Calculated properties

| Formula | Space group | System | Method | Remark | Defect formation energy [eV] |
|---|---|---|---|---|---|
| ordered Na0.5Li0.5AuGe | Imm2 | neutral V_Na center, 24-atom cell, from the pure elements | r²SCAN | doubtful: it includes the strain energy of another functional's geometry | 1.77 |
| ordered In0.5Ga0.5S | - | neutral V_Ga center in a sheet, 36-atom cell, from the pure elements | r²SCAN | - | 2.83 |
| spinel cadmium aluminum oxide | - | neutral V_Cd center, 28-atom cell, from the pure elements | GGA-PBE | - | 4.81 |
| Cd2HgZn3Te6 | P3m1 | neutral V_Cd center (site 2 of 2), 36-atom cell, from the pure elements | GGA-PBEsol | doubtful | 2.06 |
| ordered Mg0.5Cd0.25Zn0.25O | Pm | neutral V_O center (next to 1 Cd, 1 Mg and 2 Zn), 32-atom cell, from the pure elements | GGA-PBE | - | 3.37 |
| YSc5N6 | P2/m | neutral Y-on-Sc antisite (site 2 of 3), 24-atom cell, from the pure elements | rSCAN | doubtful: it includes the strain energy of another functional's geometry | 0.91 |
| In4N2PSb | P1 | neutral P vacancy, 32-atom cell, from the pure elements | GGA-PBE | doubtful: it includes the strain energy of another functional's geometry | -0.42 |
| HfSnSSe3 | P3m1 | neutral O_i center, 24-atom cell, from the pure elements | LDA | doubtful: it includes the strain energy of another functional's geometry | -2.09 |
| ordered Sn0.5Si0.5SSe | Pm | neutral V_S center (next to 1 Si and 2 Sn), 24-atom cell, from the pure elements | PBE+D3(BJ) | - | 1.61 |
| willemite-II trisilicon tetranitride | - | neutral V_N center, 28-atom cell, Si-rich | rSCAN | doubtful: it includes the strain energy of another functional's geometry | 3.85 |
| TiPtSi | Pnma | neutral Pt-on-Si antisite, 24-atom cell, from the pure elements | LDA | doubtful: it includes the strain energy of another functional's geometry | 2.01 |
| zinc monoxide (ZnO) | - | neutral V_Zn center, 36-atom cell, Zn-rich | PET-OMat-S+D3(BJ) (machine-learned potential) | - | 5.49 |
| Ga6N5As | P3m1 | neutral V_N center (site 2 of 5), 36-atom cell, from the pure elements | vdW-DF-C09 | doubtful: it includes the strain energy of another functional's geometry | 1.75 |
| YHfZr2 | P3m1 | neutral Zr_Y center (site 1 of 3), 48-atom cell, from the pure elements | PET-OMat-S (machine-learned potential) | - | -0.23 |
| ordered GaP0.5As0.5 | Cm | neutral H_i center, under -0.75% of biaxial strain in the (11-20) plane ({110} on the underlying cubic axes), 36-atom cell, from the pure elements | r2SCAN+rVV10 | doubtful: it includes the strain energy of another functional's geometry | 2.01 |
| MgZn5O6 | Cm | neutral Mg-on-Zn antisite (site 5 of 5), 24-atom cell, from the pure elements | GGA-PBE | - | -2.48 |
| tetragonal iron disilicide | - | neutral B_i center, 24-atom cell, from the pure elements | r²SCAN | doubtful: it includes the strain energy of another functional's geometry | 2.70 |
| LaAl2Ge2 | P-3m1 | neutral La vacancy, under -1.5% of biaxial strain in the (0001) plane, 45-atom cell, from the pure elements | GGA-PBEsol | - | 2.90 |
| gallium(III) antimonide (GaSb) | - | neutral Sb_Ga center, 32-atom cell, Sb-rich | r²SCAN | doubtful | 1.60 |
| WZ aluminium arsenide | - | neutral V_As center, 36-atom cell, Al-rich | PET-OMat-S (machine-learned potential) | - | 2.77 |
| TiTaCN | R3m | neutral V_Ta center, 28-atom cell, from the pure elements | r²SCAN | doubtful: it includes the strain energy of another functional's geometry | 2.57 |
| ordered PbTe0.25Se0.75 | Pm-3m | neutral H_i center, 32-atom cell, from the pure elements | GGA-PBEsol | - | 1.07 |
| ordered In0.5Al0.5P | P-4m2 | neutral Cu_i center, 32-atom cell, from the pure elements | WC | doubtful: it includes the strain energy of another functional's geometry | 1.59 |
| SbNiO3 | R3 | neutral Sb_Ni center (site 1 of 2), 40-atom cell, from the pure elements | r²SCAN | - | 2.92 |
| HfTaNbC3 | Imm2 | neutral V_Nb center, 30-atom cell, from the pure elements | GGA-PBEsol | - | 5.73 |
| CsOs2O6 | Fd-3m | neutral V_Cs center, 36-atom cell, from the pure elements | rev-vdW-DF2 | doubtful: it includes the strain energy of another functional's geometry | 4.18 |
| ordered W0.5Mo0.5S0.5Se1.5 | P3m1 | neutral V_Se center (site 3 of 3), 24-atom cell, from the pure elements | rev-vdW-DF2 | - | 3.11 |
| ordered Sc0.5In0.5N | P2/m | neutral Sc_In center (site 2 of 2), 24-atom cell, from the pure elements | r²SCAN | - | -4.46 |
| SrAgNiAs2 | I-4m2 | neutral As_Ag center, under +2% of biaxial strain in the (001) plane, 25-atom cell, from the pure elements | PET-OMat-S (machine-learned potential) | - | 0.79 |
| VNbCN | P3m1 | neutral Vac_Nb center, under -1.5% of biaxial strain in the (0001) plane, 36-atom cell, from the pure elements | r²SCAN | doubtful: it includes the strain energy of another functional's geometry | 2.76 |
| Si3CGe2 | P3m1 | neutral Si_C center, 24-atom cell, from the pure elements | r²SCAN | doubtful: it includes the strain energy of another functional's geometry | -1.78 |
| pyrite-type silicon diarsenide | - | neutral Si_i center, 24-atom cell, As-rich | r²SCAN | doubtful: it includes the strain energy of another functional's geometry | 1.97 |